crystal  system  theory  remark  log rate (base 10, s⁻¹ per free site) with the gas at 1 Torr as the initial state, at 600 °C  log rate (base 10, s⁻¹ per free site) with the gas at 1 Torr as the initial state, at 800 °C  log rate (base 10, s⁻¹ per free site) with the gas at 1 Torr as the initial state, at 1000 °C  log10 of the rate coefficient in s⁻¹ for crossing the barrier out of the adsorbed state at 400 °C  log10 of the rate coefficient in s⁻¹ for crossing the barrier out of the adsorbed state at 600 °C  log10 of the rate coefficient in s⁻¹ for crossing the barrier out of the adsorbed state at 800 °C
otherwise H-terminated Si(001)-(2×1)  reaction SiH2Cl2(g) → SiHCl2* + H* (dissociative adsorption) at neighbouring atoms of two dimers in one row (bare Si and bare Si), cell cross-section 2.36 nm² parallel to the surface  transition-state theory on HSE06-D3(BJ)//r2SCAN+rVV10  r2SCAN+rVV10 missed its lab check on barriers; a barrierless path may exist  4.3  4.0  3.8  11.8  12.0  12.1